First-principles data

Cu2InGaSe4 (#121), substitutional Cd on the Ga site (CdGa), substitution level 1/4 by AM05 -> energy of substitution 0.6 eV
MgPtSn (#189), substitutional Ni on the Pt site (NiPt) (next to 3 Mg and 6 Sn), substitution level 1/9 by mBEEF (remark: doubtful: it includes the strain energy of another functional's geometry) -> energy of substitution 0.9 eV
L12-ordered CrPt3, substitutional Sn on the Cr site (SnCr), substitution level 1/8 by DFT (r2SCAN) (remark: doubtful) -> energy of substitution 0.0 eV
YTiNbIr2 (#119), substitutional Au on the Ir site (AuIr), substitution level 1/10 by PET-OMat-S (machine-learned potential) -> energy of substitution 1.4 eV
TiNb5C2N4 (#1), substitutional B on the C site (BC) (next to 6 Nb), substitution level 1/8 by r2SCAN+D3(BJ)-ATM (remark: doubtful: it includes the strain energy of another functional's geometry) -> energy of substitution 0.2 eV
Ti3Nb2C4 (C2/m), Si substituting for C (next to 1 Nb and 5 Ti), 1 in 12 by r2SCAN+rVV10 -> energy of substitution 3.4 eV
Sn5Ge7 (#143), substitutional As on the Ge site (AsGe) (next to 4 Sn), substitution level 1/21 by DFT-PBEsol -> energy of substitution 0.0 eV
HgRhF6 (R-3), Au substituting for Hg, 1 in 4 by r2SCAN+D3(BJ)-ATM -> energy of substitution 2.2 eV